Computed values

Q: What does rev-vdW-DF2 give for CCHCHC(C)CCHO* dissociation into CCHCHC(C)C* and HCO* on Ru(0001) (remark: this method missed its lab check)?
A: The ETS − EIS, with the adsorbed reactant as initial state is 0.78 eV.

Task: estimate the rev-vdW-DF2 result for the reaction Mo(CH2CHCH2)Cp(CO)2* → Mo(CH2CHCH2)Cp(CO)* + CO* on Mo(110) (remark: this method missed its lab check; it probably has a faster way to split).
Answer: ETS − EIS, with the adsorbed reactant as initial state 0.38 eV and transition-state energy relative to the gas-phase reactant -4.79 eV